Computed values

compound & space group & case & method & remark & result \\
\hline
In$_{4}$HgTe$_{3}$ & P2/c, No. 13 & - & DFT-HSE06 & - & N(E) within ~0.4 eV of E$_{F}$ 0.275 states/eV per atom \\
UPt$_{4}$B & P6/mmm, No. 191 & - & HISS & doubtful: the cells may be in different spin or electronic states, so their differences needn't come from the stated change & N(E) within ~0.4 eV of E$_{F}$ 0.269 states/eV per atom; DOS spin polarization near E$_{F}$ 3.79 %; max. atomic spin moment m$_{s}$ 2.024 μB \\
Fe$_{2}$Pd$_{5}$ & C2/c, No. 15 & - & DFT-PBEsol & - & N(E) within ~0.4 eV of E$_{F}$ 0.860 states/eV per atom; DOS spin polarization near E$_{F}$ -55.05 %; max. atomic spin moment m$_{s}$ 3.123 μB \\
Ba3FeSn2O9 & P-3m1 & at 10 GPa & PBEsol+SOC & - & N(E) within ~0.4 eV of E$_{F}$ 0.206 states/eV per atom; highest atom-resolved orbital moment m$_{L}$ in absolute value 0.012 μB \\
SrCa3Ir2Ag2N2 & Fmmm & - & DFT-HSE06 & - & N(E) within ~0.4 eV of E$_{F}$ 0.331 states/eV per atom \\
ZrTi$_{3}$Te$_{8}$ & R$\bar{3}$m, No. 166 & - & TASK & doubtful & N(E) within ~0.4 eV of E$_{F}$ 0.313 states/eV per atom \\
V$_{2}$MoWS$_{8}$ & Pmm2, No. 25 & on the lattice of Ta2MoWS8 & r2SCAN+rVV10 & - & N(E) within ~0.4 eV of E$_{F}$ 0.479 states/eV per atom \\
Gd$_{3}$HfO & P$\bar{4}$m2, No. 115 & - & HSEsol & - & N(E) within ~0.4 eV of E$_{F}$ 0.650 states/eV per atom; max. atomic spin moment m$_{s}$ 7.128 μB \\